{"formula": "trigonal ordered Hg0.25Cd0.75Se0.75Te0.25", "sg": "P3m1, trigonal", "xc": "r2SCAN", "density [g/cm³]": 6.141, "mean distance to the nearest neighbour [Å]": 2.686, "lattice constant a [Å]": 4.421, "lattice constant c [Å]": 14.41, "mean distance from the Cd site to its 4 nearest neighbours [Å]": 2.691}
{"formula": "trigonal ordered Sr0.25Ca0.75Ag", "sg": "P3m1, trigonal", "xc": "r2SCAN", "density [g/cm³]": 4.064, "mean distance to the nearest neighbour [Å]": 2.967, "lattice constant a [Å]": 4.642, "lattice constant c [Å]": 14.00, "mean distance from the Ag site to its 3 nearest neighbours [Å]": 2.681}
{"formula": "IrCoZn2", "sg": "P4/mmm", "xc": "r2SCAN", "density [g/cm³]": 12.23, "mean distance to the nearest neighbour [Å]": 2.551, "lattice constant a [Å]": 2.902, "lattice constant c [Å]": 6.157, "mean distance from the Zn site to its 14 nearest neighbours [Å]": 2.735}
{"formula": "CaZnO2", "sg": "Pmmn", "xc": "HSE06", "density [g/cm³]": 4.850, "mean distance to the nearest neighbour [Å]": 2.178, "lattice constant a [Å]": 3.179, "lattice constant b [Å]": 4.671, "lattice constant c [Å]": 6.338, "mean distance from the Zn site to its 6 nearest neighbours [Å]": 2.216}
{"formula": "ScAlSi2", "sg": "P-3m1", "xc": "PBEsol", "density [g/cm³]": 3.052, "mean distance to the nearest neighbour [Å]": 2.517, "lattice constant a [Å]": 4.063, "lattice constant c [Å]": 9.750, "mean distance from the Sc site to its 9 nearest neighbours [Å]": 2.862}
{"formula": "cubic lanthanum iron scandium selenide (La2FeScSe6)", "sg": "Fm-3m, cubic", "xc": "PBEsol", "density [g/cm³]": 6.210, "mean distance to the nearest neighbour [Å]": 2.560, "lattice constant a [Å]": 9.697, "mean distance from the Sc site to its 6 nearest neighbours [Å]": 2.534}
{"formula": "orthorhombic Ba-Pd compound Ba4Pd", "sg": "Fdd2, orthorhombic", "xc": "r2SCAN", "density [g/cm³]": 4.012, "mean distance to the nearest neighbour [Å]": 3.152, "lattice constant a [Å]": 15.14, "lattice constant b [Å]": 15.54, "lattice constant c [Å]": 9.226, "mean distance from the Pd site to its 6 nearest neighbours [Å]": 3.175}
{"formula": "rhombohedral gallium scandium oxide (GaScO3)", "sg": "R3m, rhombohedral", "xc": "PBEsol", "density [g/cm³]": 4.670, "mean distance to the nearest neighbour [Å]": 2.025, "lattice constant a [Å]": 3.300, "lattice constant c [Å]": 18.40, "mean distance from the Sc site to its 5 nearest neighbours [Å]": 2.000}
{"formula": "tetragonal I4 Si1", "sg": "I-42m, tetragonal", "xc": "r²SCAN+D3(BJ)", "density [g/cm³]": 4.087, "mean distance to the nearest neighbour [Å]": 2.440, "lattice constant a [Å]": 6.226, "lattice constant c [Å]": 11.23, "mean distance from the Si site to its 4 nearest neighbours [Å]": 2.440, "expt.": "I4 Si1 (Pa-3): density = 4.1 g/cm³"}
{"formula": "AlGaN2", "sg": "P21/m", "xc": "r²SCAN+D3(BJ)", "density [g/cm³]": 3.717, "mean distance to the nearest neighbour [Å]": 1.837, "lattice constant a [Å]": 4.822, "lattice constant b [Å]": 2.881, "lattice constant c [Å]": 8.208, "β of the conventional cell [°]": 102.3}
{"formula": "cubic ordered RbMg0.5Cd0.5F3", "sg": "Fm-3m, cubic", "case": "under biaxial strain of -2% in the (001) plane", "xc": "HSE06", "density [g/cm³]": 4.665, "mean distance to the nearest neighbour [Å]": 2.202, "shortest distance from Rb to its first shell of neighbours [Å]": 2.951, "longest distance from Rb to its first shell of neighbours [Å]": 3.003, "strain normal to the (001) plane [%]": 1.420}
{"formula": "hexagonal Y-Ni-In compound YNiIn", "sg": "P63/mmc, hexagonal", "xc": "r2SCAN", "density [g/cm³]": 7.061, "mean distance to the nearest neighbour [Å]": 2.803, "lattice constant a [Å]": 4.562, "lattice constant c [Å]": 6.848, "shortest distance from Ni to another atom [Å]": 2.634}
{"formula": "tetragonal cobalt platinum silicide (CoPtSi4)", "sg": "P4/mmm, tetragonal", "xc": "r2SCAN", "density [g/cm³]": 7.199, "mean distance to the nearest neighbour [Å]": 2.343, "lattice constant a [Å]": 3.821, "lattice constant c [Å]": 5.789, "mean distance from the Pt site to its 8 nearest neighbours [Å]": 2.484}
{"formula": "C3H3BrN2Se3", "sg": "P21/m", "xc": "HSE06+D3", "density [g/cm³]": 2.824, "mean distance to the nearest neighbour [Å]": 1.413, "lattice constant b [Å]": 7.364, "lattice constant c [Å]": 8.798, "β of the conventional cell [°]": 95.48, "mean distance from the Se site to its first shell of neighbours [Å]": 1.862}
{"formula": "Mg5ZnS4Te2", "sg": "P3m1", "xc": "PBEsol", "density [g/cm³]": 3.138, "mean distance to the nearest neighbour [Å]": 2.488, "lattice constant a [Å]": 4.145, "lattice constant c [Å]": 20.29, "mean distance from the Mg site to its 4 nearest neighbours [Å]": 2.570}
{"formula": "hexagonal close-packed Ar", "xc": "HSE06+D3", "density [g/cm³]": 1.522, "expt.": "Ar (solid, Fm-3m): density = 1656 kg/m³, or 1.656 g/cm³ (solid just below freezing point)"}
{"formula": "tetragonal beryllium copper indium telluride (Be2CuInTe4)", "sg": "I-42m, tetragonal", "xc": "HSE06", "density [g/cm³]": 5.581, "mean distance to the nearest neighbour [Å]": 2.532, "lattice constant a [Å]": 5.906, "lattice constant c [Å]": 12.06, "mean distance from the In site to its 4 nearest neighbours [Å]": 2.775}
{"formula": "rhombohedral W-Cr compound W4Cr3", "sg": "R-3m, rhombohedral", "xc": "r2SCAN", "density [g/cm³]": 14.95, "mean distance to the nearest neighbour [Å]": 2.620, "lattice constant a [Å]": 4.298, "lattice constant c [Å]": 18.56, "mean distance from the Cr site to its 8 nearest neighbours [Å]": 2.636}
{"formula": "C15 ZrFe2", "xc": "PBEsol", "density [g/cm³]": 8.138, "mean distance to the nearest neighbour [Å]": 2.587, "lattice constant a [Å]": 6.919, "mean distance from the Zr site to its 16 nearest neighbours [Å]": 2.900, "expt.": "density = 7614 kg/m³ (C15 Laves, polycrystal, X-ray density), a = 7.074 Å (C15 Laves, polycrystal, X-ray diffraction)"}
{"formula": "orthorhombic Fe-Pt-Pd-Ni compound Fe5PtPdNi", "sg": "Imma, orthorhombic", "xc": "PBEsol", "density [g/cm³]": 10.86, "mean distance to the nearest neighbour [Å]": 2.563, "lattice constant a [Å]": 7.291, "lattice constant b [Å]": 7.414, "lattice constant c [Å]": 7.236}
{"formula": "rhombohedral C3 Si1 Sn1", "sg": "R3m, rhombohedral", "xc": "r²SCAN+rVV10", "density [g/cm³]": 5.088, "mean distance to the nearest neighbour [Å]": 1.819, "lattice constant a [Å]": 2.967, "lattice constant c [Å]": 46.97, "mean distance from the Sn site to its first shell of neighbours [Å]": 2.115}
{"formula": "tetragonal copper gallium titanium sulfide (Cu2GaTiS4)", "sg": "I-4, tetragonal", "xc": "r2SCAN", "density [g/cm³]": 4.055, "mean distance to the nearest neighbour [Å]": 2.304, "lattice constant a [Å]": 5.283, "lattice constant c [Å]": 10.94, "mean distance from the Ti site to its 4 nearest neighbours [Å]": 2.364}
{"formula": "Ca2Au6In", "sg": "Fm-3m", "xc": "r2SCAN", "density [g/cm³]": 11.20, "mean distance to the nearest neighbour [Å]": 2.807, "lattice constant a [Å]": 9.347, "mean distance from the Ca site to its 12 nearest neighbours [Å]": 3.320}
{"formula": "rhombohedral ordered Mg0.5Zn0.5O", "sg": "R-3m, rhombohedral", "xc": "PBEsol", "density [g/cm³]": 5.294, "mean distance to the nearest neighbour [Å]": 2.111, "lattice constant a [Å]": 3.007, "lattice constant c [Å]": 14.62, "shortest distance from Zn to another atom [Å]": 2.141}